{"compound": "OsGaTl", "space_group": "I4mm, no. 107", "method": "PBEsol", "Debye temperature from elastic constants [K]": 249.9}
{"compound": "Ra4SrO5", "space_group": "I4/m", "method": "PBEsol", "Debye temperature from elastic constants [K]": 243.0}
{"compound": "PbSr₃S₄", "space_group": "P4/mmm, no. 123", "method": "LDA", "Debye temperature from elastic constants [K]": 300.5}
{"compound": "CsK₂Br₃", "space_group": "Immm, no. 71", "method": "SevenNet-l3i5 (machine-learned potential)", "Debye temperature from elastic constants [K]": 120.8}
{"compound": "Y₄ScAlN₆", "space_group": "C2/m, no. 12", "method": "PBEsol", "Debye temperature from elastic constants [K]": 640.7}
{"compound": "Ga₂AlB₂N₅", "space_group": "Cm, no. 8", "method": "MACE-MPA-0 (machine-learned potential)", "Debye temperature from elastic constants [K]": 799.0}
{"compound": "YPt₂Zn", "space_group": "P4/mmm, no. 123", "method": "PBEsol", "Debye temperature from elastic constants [K]": 223.2}
{"compound": "Al5As3Sb2", "space_group": "Imm2", "method": "PET-MAD-S 1.6 (machine-learned potential)", "Debye temperature from elastic constants [K]": 333.3}
{"compound": "Cs₂Sn₂PSb", "space_group": "P3m1, no. 156", "method": "PBEsol", "Debye temperature from elastic constants [K]": 171.1}
{"compound": "CaHgCl₂", "space_group": "R3̄m, no. 166", "method": "LDA", "remark": "doubtful: it relaxed to a cell whose proportions differ from the given one's by over 8%", "Debye temperature from elastic constants [K]": 140.8}
{"compound": "Al₃N₂P", "space_group": "P3m1, no. 156", "method": "rev-vdW-DF2", "Debye temperature from elastic constants [K]": 666.0}
{"compound": "SrCaMg₄In₂Sn₂", "space_group": "Amm2, no. 38", "method": "PBEsol", "Debye temperature from elastic constants [K]": 274.9}
{"compound": "CaSnS₂", "space_group": "P4/mmm, no. 123", "method": "PET-OMat-S (machine-learned potential)", "Debye temperature from elastic constants [K]": 323.7}
{"compound": "ScInN2", "space_group": "I41/amd", "method": "r2SCAN", "Debye temperature from elastic constants [K]": 622.6}
{"compound": "Mg₄AsPN₆", "space_group": "Cm, no. 8", "method": "PET-OMat-S+D3(BJ) (machine-learned potential)", "Debye temperature from elastic constants [K]": 689.0}
{"compound": "Mg2GaAsN4", "space_group": "Pmn21", "method": "PET-MAD-S 1.6 (machine-learned potential)", "Debye temperature from elastic constants [K]": 638.2}
{"compound": "Cd₂Zn", "space_group": "C2/m, no. 12", "method": "HSE06", "Debye temperature from elastic constants [K]": 133.4}
{"compound": "CsRb₂InBr₄", "space_group": "P2/m, no. 10", "method": "PBEsol", "Debye temperature from elastic constants [K]": 126.6}
{"compound": "TaIr", "space_group": "I41/amd", "method": "HSE06", "Debye temperature from elastic constants [K]": 305.9}
{"compound": "yavapaiite-type BaGeP₂O₈", "space_group": "C2/m, no. 12", "method": "PBEsol", "Debye temperature from elastic constants [K]": 483.8}
{"compound": "CuZn₂AlS₄", "space_group": "I4̄, no. 82", "method": "PBEsol", "Debye temperature from elastic constants [K]": 378.2}
{"compound": "AgInSTe", "space_group": "I2₁2₁2₁, no. 24", "method": "SevenNet-0 (machine-learned potential)", "Debye temperature from elastic constants [K]": 144.1}
{"compound": "BaSeI", "space_group": "Immm, no. 71", "method": "PBEsol", "Debye temperature from elastic constants [K]": 118.6}
{"compound": "MgCdZnTeO₆", "space_group": "R3, no. 146", "method": "PBEsol", "Debye temperature from elastic constants [K]": 472.4}